r2SCAN with HSE06's shift gives non-crystalline (Al2O3)0.471(SiO2)0.426(MgO)0.103 (remark: a learned potential made the glass) a computed Tauc optical gap of 5.740 eV and an index of refraction at 633 nm of 1.622.
r²SCAN predicts that As on Si's site in amorphous SiO2 (mean over sites) (remark: the same calculation in HSE06 failed its lab check; a learned potential made the glass) has a (+1/0) charge transition level above the VBM of 2.85 eV, a (0/-1) charge transition level above the VBM of 3.04 eV and a (+1/-1) charge transition level above the VBM of 2.95 eV.